| crystal | system | theory | remark | lasting energy change (of the relaxed slab and whatever left it, at rest, over the untouched slab and the free projectile) [eV] |
|---|---|---|---|---|
| Si(100)-(2×1)-Cl (one per dimer atom) with 3.4 F per nm² in place of Cl | one impact of a neutral 25 eV Ar atom, normal incidence at 0 K, aimed 0.1 Å off the highest Si, the path missing an F 1.5 Å above the top by 0.58 Å and a top-level Si by 0.10 Å | DFT (r2SCAN) | not checked against measurements; one trajectory, not a mean | 3.32 |